{"compound": "O vacancy with added H near the amorphous Al₂O₃/amorphous In₃GaZn₂O₈ interface", "system": "5.2 Å into the a-Al₂O₃ from interface 1", "method": "HSE", "remark": "one site in one model; the defect moves or rebonds away from this site; a lower state of another sort isn't counted; a lower structure may be missing; the passivant doesn't stay bonded at the defect; includes a wider rearrangement of the stack; not checked against measurements", "binding energy (positive if bound) relative to interstitial H 5.8 Å into the amorphous Al₂O₃, Fermi level at the VBM of amorphous In₃GaZn₂O₈ [eV]": 0.57, "energy to release H to an interstitial site 5.8 Å into amorphous Al₂O₃, Fermi level at the CBM of amorphous In₃GaZn₂O₈ [eV]": 0.57}